formula	space group	system	functional	remark	result
diamond cubic Si	Fd$\bar{3}$m, cubic	Cl$_\text{i}$-As$_\text{Si}$ pair, spin state with total moment 1 μB for defect charge +1 and 0 μB for defect charge 0, metastable form of the defect at charge 0	HSE06 hybrid DFT	one charge is never the lowest (negative U); such values missed their lab check	relaxation energy (charge +1, from the geometry of charge 0) 0.29 eV; relaxation energy (charge 0, from the geometry of charge +1) 0.22 eV
w-AlN	-	P$_\text{Al}$ center, N↑ − N↓ equivalent to 1 μB at q = -3 and 0 μB at q = -4	r2SCAN meta-GGA	one charge is never the lowest (negative U); an unsure charge correction; one charge would lose its carrier to a band; such values missed their lab check	relaxation energy (charge -3, from the geometry of charge -4) 0.79 eV; Huang Rhys factor (charge -3, from the geometry of charge -4) 14; effective phonon energy (charge -3, along the -3/-4 configuration coordinate) 49 meV; relaxation energy (charge -4, from the geometry of charge -3) 0.83 eV; Huang Rhys factor (charge -4, from the geometry of charge -3) 14; effective phonon energy (charge -4, along the -3/-4 configuration coordinate) 50 meV